Calculated properties

Within RPBE, adsorbed Bi cluster of size n = 5 on Mo(110) (lowest-energy isomer identified, without surface reaction) (remark: the same calculation in r2SCAN+rVV10 missed its lab check; a larger cell may hold a lower, longer shape) is found to have an Eb = [n E_adatom/slab − E_cluster/slab − (n − 1) E_slab]/n of -0.14 eV, an adatom detachment energy (one atom, final state an isolated adatom) of -0.11 eV, a mean adsorption energy per atom relative to free atoms (positive = exothermic) of 3.61 eV and a fragmentation energy into adsorbed clusters of 3 and 2 atoms of -0.18 eV.
Ti substituting for Ru at the metastable form of the coincidence interface of RuAl(110) with O-terminated α-quartz SiO2(0001) (1 solute per 1.26 nm², 10:6 surface unit cell match, twist angle 0°, SiO2 strain 1.1% and -1%) was studied in RPBE (remark: the same calculation in r2SCAN missed its lab check; an idealized interface, with no sites tried inside the SiO2; the partner has distorted; the clean interface may be only metastable; the host has moments that may be an artifact; the interface was relaxed in a higher electronic state; the conductor would break within itself first; the fracture surfaces are metastable; the bare oxygen-rich face may have a lower form), where its effect of solute on work of separation, per solute atom, Rice-Wang (positive = cohesion-enhancing, negative = embrittling), RuAl-side fracture surface carrying the solute equals 1.20 eV.
Within DFT (r2SCAN), an O atom (bonded to 1 In and 2 Ga; 1.62 Å from the defect) at an O vacancy (charge +2; the missing O was bonded to 2 In and 1 Ga; nearest metals Ga at 1.9 Å, In at 2.4 Å, In at 2.6 Å, Ga at 3.5 Å and Ga at 3.5 Å) in melt-quenched amorphous InGaZnO4 (quench rate 270 K/ps) (remark: not checked against measurements; a learned potential made the glass; without the cell's charged background, about 0.2 eV higher per unit of positive charge; with the core hole its sign may differ) is found to have an initial-state chemical shift of the O 1s binding energy from its mean in the defect-free film of 0.93 eV and an initial-state oxygen 1s core-electron binding energy minus that of the same atom without the defect of 0.83 eV.
The reaction Ga* + 3 F* + CH3COOH(g) → Ga vacancy + GaF2(CH3COO)(g) + HF(g) at a top Ga atom (originally bonded to 3 F and 2 O) on surface-fluorinated β-Ga2O3(010), 11.6 F nm⁻² (simulation cell with a 1.37 nm² cross-section parallel to the surface) was studied in HSE06-D3(BJ)//r²SCAN+rVV10 (remark: r2SCAN+rVV10 missed its lab check on which materials etch; the surface is metastable, as it has a lower form), where its energy change of the overall reaction per etched atom equals 3.80 eV.
Within r²SCAN+rVV10//rev-vdW-DF2, the Ir(PF3)4* fragmentation step giving Ir(PF3)3* + PF3* on an IrAl(110) slab with an Al/Ir mixed termination (remark: this method puts whole depositions too far uphill) is found to have a reaction energy at infinite separation of the adsorbed species of -2.39 eV.
Within rev-vdW-DF2 on r²SCAN+rVV10 geometries, one Ni atom on free-standing monolayer 1H-WSe2 with one Se vacancy in the upper face (remark: the same calculation in r2SCAN+rVV10 missed its lab check) is found to have an E_bind at the most favourable binding site, free-atom reference, positive when bound of 4.52 eV and an energy at the most stable site relative to an adatom on the pristine sheet of -1.74 eV.
The B_Si–N_Si complex in silicon-I (charge -1, spin 1/2, about C3v symmetry, nucleus: Si with 4 Si at 2.36 to 2.39 Å, 8.16 Å from the atom with the most spin, mean of 6 alike) was studied in r²SCAN on HSE06 geometries (remark: sensitive to the k-mesh), where its ∫(ρ↑ − ρ↓) dV over the atom's Voronoi cell equals 0.002 electrons.
A free-standing (110) nanofilm (thickness 1.21 nm) of rhodium metal [No. 225] (slab of 9 atomic layers, ordered Cl adlayer (9.8 atoms/nm²) on the top surface, 300 K, transport along [1-10]) was studied in PBEsol on rescaled r²SCAN geometries (remark: not checked against measurements; functionals differ widely on its moments; the adsorbed atoms are so close that they probably repel and overlap), where its conductance per unit width in the ballistic limit equals 25.6 G₀/nm, its specific ballistic conductance Gb/A equals 1.65 ×10¹⁵ S/m², its ballistic conductance per unit area relative to bulk equals 0.708, its bulk-normalized conductivity (CRTA, same τ as bulk) equals 0.521 and its ballistic conductance relative to the clean film along the same crystal direction equals 0.938.